Simulation summary

compound; space group; system; method; ¹⁷O CQ [MHz]; spin density integrated over the atom's Voronoi cell [electrons]
monoclinic hafnia; P21/c; Sc substitutional on Hf complexed with a W substitutional on Hf, charge +2, spin 1/2, about C1 symmetry, nucleus: O with 2 Hf at 2.14 to 2.25 Å and 1 Sc at 2.18 Å, with the most spin; r2SCAN on HSE06 geometries; -12.3; 0.713